Computed values

Within PBE, Mg2Zn3S4Se (space group R3m) is found to have an electron effective mass of 0.19 electron masses. RbKNb2O6 (space group P4/mmm) (under uniaxial strain of -1.6% in the [001] direction) was studied in SevenNet-l3i5 (machine-learned potential), where its energy relative to the unstrained cell equals 3.937 meV/atom and its uniaxial stress, positive in tension equals -5.923 GPa.